First-principles data

| Crystal | Case | Functional | Remark | Integrated IR absorption intensity per cell, polarised along the surface normal [km/mol] |
|---|---|---|---|---|
| H-covered Si(001)-2×1 | band of the rock of BH2 bonded to two Ge (one mode per cell) at the reacting site after the step BH3(g) + H* → BH2* + H2(g) (at a surface Ge atom next to Ge), 2.4 nm² cell | r2SCAN+rVV10 | not checked against measurements; this method's intensities are noisy on Si and Ge, and weak ones by twofold or more; the product may have lower forms | 0.0 |